Calculations on BiIn2SbTe4 [P2/m] with r²SCAN+rVV10 yield an orbital-resolved DOS at EF for Bi 6s (eV⁻¹ per Bi atom) of 0.00, an orbital-resolved DOS at EF for Bi 6p (eV⁻¹ per Bi atom) of 0.043, an orbital-resolved DOS at EF for In 5s (eV⁻¹ per In atom) of 0.007, an orbital-resolved DOS at EF for In 5p (eV⁻¹ per In atom) of 0.024, an orbital-resolved DOS at EF for Sb 5s (eV⁻¹ per Sb atom) of 0.001 and an orbital-resolved DOS at EF for Sb 5p (eV⁻¹ per Sb atom) of 0.077.
Calculations on MoAl12 [Im-3] with r²SCAN yield an orbital-resolved DOS at EF for Mo 4d (eV⁻¹ per Mo atom) of 0.47 and an orbital-resolved DOS at EF for Al 3p (eV⁻¹ per Al atom) of 0.19.
Calculations on MnRhPt6 [P4/mmm] with r²SCAN yield an orbital-resolved DOS at EF for Mn 3d (eV⁻¹ per Mn atom) of 0.22, an orbital-resolved DOS at EF for Rh 4d (eV⁻¹ per Rh atom) of 2.19 and an orbital-resolved DOS at EF for Pt 5d (eV⁻¹ per Pt atom) of 1.21.
Calculations on Zr2Rh [Pnma] with r²SCAN yield an orbital-resolved DOS at EF for Zr 4d (eV⁻¹ per Zr atom) of 0.80 and an orbital-resolved DOS at EF for Rh 4d (eV⁻¹ per Rh atom) of 0.29.
With r²SCAN, we obtain for Zr6Zn23B [Fm-3m] an orbital-resolved DOS at EF for Zr 4d (eV⁻¹ per Zr atom) of 0.88, an orbital-resolved DOS at EF for Zn 3d (eV⁻¹ per Zn atom) of 0.009 and an orbital-resolved DOS at EF for B 2p (eV⁻¹ per B atom) of 0.068.
Calculations on Ag2MnInS4 [I-4] with r²SCAN yield an orbital-resolved DOS at EF for Ag 4d (eV⁻¹ per Ag atom) of 0.30, an orbital-resolved DOS at EF for Mn 3d (eV⁻¹ per Mn atom) of 0.57, an orbital-resolved DOS at EF for In 5s (eV⁻¹ per In atom) of 0.008, an orbital-resolved DOS at EF for In 5p (eV⁻¹ per In atom) of 0.032 and an orbital-resolved DOS at EF for S 3p (eV⁻¹ per S atom) of 0.55.
Calculations on LaScZn2In2 [P3m1] with r²SCAN yield an orbital-resolved DOS at EF for La 5d (eV⁻¹ per La atom) of 0.36, an orbital-resolved DOS at EF for La 4f (eV⁻¹ per La atom) of 0.022, an orbital-resolved DOS at EF for Sc 3d (eV⁻¹ per Sc atom) of 0.45, an orbital-resolved DOS at EF for Zn 3d (eV⁻¹ per Zn atom) of 0.007, an orbital-resolved DOS at EF for In 5s (eV⁻¹ per In atom) of 0.005 and an orbital-resolved DOS at EF for In 5p (eV⁻¹ per In atom) of 0.14.
Calculations on Ni5Ga2Te4 [P-3m1] with r²SCAN+rVV10 yield an orbital-resolved DOS at EF for Ni 3d (eV⁻¹ per Ni atom) of 0.55, an orbital-resolved DOS at EF for Ga 4s (eV⁻¹ per Ga atom) of 0.054, an orbital-resolved DOS at EF for Ga 4p (eV⁻¹ per Ga atom) of 0.19, an orbital-resolved DOS at EF for Te 5s (eV⁻¹ per Te atom) of 0.027 and an orbital-resolved DOS at EF for Te 5p (eV⁻¹ per Te atom) of 0.48.
Calculations on La3Pd2AgIn3 [P-62m] with r²SCAN yield an orbital-resolved DOS at EF for La 5d (eV⁻¹ per La atom) of 0.75, an orbital-resolved DOS at EF for La 4f (eV⁻¹ per La atom) of 0.093, an orbital-resolved DOS at EF for Pd 4d (eV⁻¹ per Pd atom) of 0.13, an orbital-resolved DOS at EF for Ag 4d (eV⁻¹ per Ag atom) of 0.049, an orbital-resolved DOS at EF for In 5s (eV⁻¹ per In atom) of 0.030 and an orbital-resolved DOS at EF for In 5p (eV⁻¹ per In atom) of 0.62.
With r²SCAN, we obtain for Y2Co3Ni [R-3m] an orbital-resolved DOS at EF for Y 4d (eV⁻¹ per Y atom) of 0.23, an orbital-resolved DOS at EF for Co 3d (eV⁻¹ per Co atom) of 0.25 and an orbital-resolved DOS at EF for Ni 3d (eV⁻¹ per Ni atom) of 0.18.
With r²SCAN, we obtain for Pd2Pt8In [C2/m] an orbital-resolved DOS at EF for Pd 4d (eV⁻¹ per Pd atom) of 1.24, an orbital-resolved DOS at EF for Pt 5d (eV⁻¹ per Pt atom) of 1.28, an orbital-resolved DOS at EF for In 5s (eV⁻¹ per In atom) of 0.055 and an orbital-resolved DOS at EF for In 5p (eV⁻¹ per In atom) of 0.12.
With r²SCAN, we obtain for η-carbide W3Ni3C an orbital-resolved DOS at EF for W 5d (eV⁻¹ per W atom) of 0.82, an orbital-resolved DOS at EF for Ni 3d (eV⁻¹ per Ni atom) of 0.96 and an orbital-resolved DOS at EF for C 2p (eV⁻¹ per C atom) of 0.19.
Calculations on Ca2MgNiGa6 [P-3m1] with r²SCAN yield an orbital-resolved DOS at EF for Ca 3d (eV⁻¹ per Ca atom) of 0.38, an orbital-resolved DOS at EF for Ni 3d (eV⁻¹ per Ni atom) of 0.38, an orbital-resolved DOS at EF for Ga 4s (eV⁻¹ per Ga atom) of 0.055 and an orbital-resolved DOS at EF for Ga 4p (eV⁻¹ per Ga atom) of 0.34.
Calculations on La4MgGa2 [R-3m] with r²SCAN yield an orbital-resolved DOS at EF for La 5d (eV⁻¹ per La atom) of 1.27, an orbital-resolved DOS at EF for La 4f (eV⁻¹ per La atom) of 0.087, an orbital-resolved DOS at EF for Ga 4s (eV⁻¹ per Ga atom) of 0.031 and an orbital-resolved DOS at EF for Ga 4p (eV⁻¹ per Ga atom) of 0.31.
Calculations on La3Y2Mg3 [Immm] with r²SCAN yield an orbital-resolved DOS at EF for La 5d (eV⁻¹ per La atom) of 1.55, an orbital-resolved DOS at EF for La 4f (eV⁻¹ per La atom) of 0.15 and an orbital-resolved DOS at EF for Y 4d (eV⁻¹ per Y atom) of 1.32.
Calculations on PdCu5 [C2/m] with r²SCAN yield an orbital-resolved DOS at EF for Pd 4d (eV⁻¹ per Pd atom) of 0.21 and an orbital-resolved DOS at EF for Cu 3d (eV⁻¹ per Cu atom) of 0.11.